First-principles data

Crystal & Theory & Remark & Shortest Al–Ni bond length between adsorbate and surface [Å] & Shortest bond from adsorbate Al to surface Al [Å] & Shortest C–Al bond length between adsorbate and surface [Å] & Longest Al–C bond in the adsorbed species [Å] \\
\hline
Al(CH3)3 adsorbed on Al-terminated NiAl(100) & rev-vdW-DF2 & some starts fell apart, so it may be short-lived & 2.56 & 2.65 & 2.16 & 2.20 \\